Computed values

Within r2SCAN+SOC, a neutral Ir-on-Ga antisite (site 1 of 3) in Y2RuIr3Ga4 [P-4m2] (30-atom cell, from the pure elements) (remark: doubtful: it includes the strain energy of another functional's geometry) is found to have a formation energy of 1.6 eV.
A titanium substitutional on tin (Ti(Sn)) (site 1 of 2) in rhombohedral SnS2 [R-3m] (1 out of 12) was studied in LDA, where its computed widest gap near the Fermi level equals 0.369 eV and its computed gap between filled and empty levels equals 0.369 eV. When SnS2 (P-3m1) is measured, the band gap is 2.2 eV (n-type).
triclinic Ta9As2Te16 [P1] (dopants close together) was studied in r2SCAN+D3(BJ), where its shortest distance between the two As atoms equals 2.653 Å.
Se substituting for As (site 2 of 3) in In5AlN3As3 [Cm] (1 in 9) was studied in HSE06, where its density of states within about 0.4 eV of the Fermi level equals 0.075 states/eV per atom.
Within PBEsol, InAl2B2As5 [Cm] is found to have a formation energy of 0.0 eV per atom.
The (110) face of tetragonal ScAuAg [I4mm] (film thickness 12.4 Å) was studied in r2SCAN, where its density of states within about 0.2 eV of the Fermi level equals 0.511 states/eV per atom.
Cd3HgZn6S10 [Pm] was studied in HSE06, where its computed band gap equals 2.3 eV.
The (100) face of tetragonal Mg2YAu2 [I4/mmm] (film thickness 4.0 Å) was studied in TM (remark: doubtful: it includes the strain energy of another functional's geometry), where its surface energy equals 1.2 J/m².